Compound & Case & Functional & Remark & log10 of the ratio of the uptake rate on Mo(110) to that on InGaZnO$_4$ at 250 °C \\
\hline
bare Mo(110) versus amorphous InGaZnO4 with 6.9 OH per nm² & initial uptake of MoO2Cl2 after the inhibitor (dimethylamino)trimethylsilane (100 Pa; a full layer wherever it stays), precursor at 10 Pa & transition-state theory on rev-vdW-DF2//r²SCAN+rVV10 (no better than guessing on published processes) & this method missed its lab check on sticking probabilities; first steps on ideal surfaces, not a film's selectivity; one patch of a glass that a learned potential made; the slab has a lower form; this approach missed its lab check on selectivity; uptake on InGaZnO4 may be too low; uptake on Mo(110) may be too high & 24.8 \\